HfO2(-111) (monoclinic, clean surface), ordered monolayer of the carboxylic acid C12H24O3 (R-COOH → RCOO* + H*, R = 11-hydroxyundecyl, H* on a surface anion) | optB88-vdW on rev-vdW-DF2 geometries (remark: this kind of calculation missed its lab check) | more stable of the coverages 2.29 and 4.58 by energy per molecule 2.29 molecules/nm²
clean cobalt (0001) surface, ordered monolayer of the alcohol C4H10O (R-OH → RO* + ½ H2, R = butyl) | rev-vdW-DF2 (remark: this kind of calculation missed its lab check) | packing density with the lowest energy per molecule among 3.81, 4.76 and 5.44 3.81 molecules/nm²
bare Cu(111), ordered monolayer of the phosphonic acid C10H6F17O3P (R-PO(OH)2 → RPO3H* + ½ H2, R = 1H,1H,2H,2H-perfluorodecyl) | optB88-vdW on rev-vdW-DF2 geometries (remark: this kind of calculation missed its lab check) | packing density with the lowest energy per molecule among 2.6, 3.04 and 3.64 3.64 molecules/nm²
pristine α-Al2O3(0001), ordered monolayer of the phosphonic acid C6H7O3P (R-PO(OH)2 → RPO3H* + H*, R = phenyl, H* on a surface anion) | rev-vdW-DF2 (remark: this kind of calculation missed its lab check; at one density or more, protons moved, so the layer isn't quite the equation's product; at one density or more, includes a rearrangement of the surface) | packing density with the lowest energy per molecule among 2.56, 3.41 and 5.11 2.56 molecules/nm²
clean tungsten (110) surface, ordered monolayer of the amine C10H6F17N (R-NH2 → RNH2*, R = 1H,1H,2H,2H-perfluorodecyl) | r²SCAN+rVV10 on rev-vdW-DF2 geometries (remark: this kind of calculation missed its lab check) | packing density with the lowest energy per molecule among 2.36, 2.83 and 3.54 2.83 molecules/nm²
clean ruthenium (0001) surface, ordered monolayer of the sulfonic acid C8H18O3S (R-SO3H → RSO3* + ½ H2, R = octyl) | optB88-vdW on rev-vdW-DF2 geometries (remark: this kind of calculation missed its lab check) | packing density with the lowest energy per molecule among 3.17, 3.97 and 4.54 4.54 molecules/nm²
WO3(001) (monoclinic, clean surface), ordered monolayer of the sulfonic acid C18H38O3S (R-SO3H → RSO3* + H*, R = octadecyl, H* on a surface anion) | r²SCAN+rVV10 on rev-vdW-DF2 geometries (remark: this kind of calculation missed its lab check; at one density or more, protons moved, so the layer isn't quite the equation's product) | more stable of the coverages 1.84 and 3.69 by energy per molecule 3.69 molecules/nm²
β-Si3N4(0001) with 6.0 OH and 6.0 NH per nm², ordered monolayer of the silanetriol C11H26O3Si (O-H* + R-Si(OH)3 → O-Si(OH)2R* + H2O, R = undecyl) | BEEF-vdW on rev-vdW-DF2 geometries (remark: this kind of calculation missed its lab check; the silanes aren't cross-linked) | more stable of the coverages 2 and 4 by energy per molecule 2.00 molecules/nm²